Simulation summary

With HSE06 + spin-orbit coupling, we obtain for free carriers (electrons) in GaTaO₄ (gallium tantalate) (C2/m, no. 12) a Seebeck coefficient at 600 K (doping 1e+18 per cm³) of -668 μV/K, a Seebeck coefficient at 600 K (doping 1e+19 per cm³) of -470 μV/K, a Seebeck coefficient at 600 K (doping 1e+20 per cm³) of -275 μV/K and a Seebeck coefficient at 600 K (doping 1e+21 per cm³) of -107 μV/K.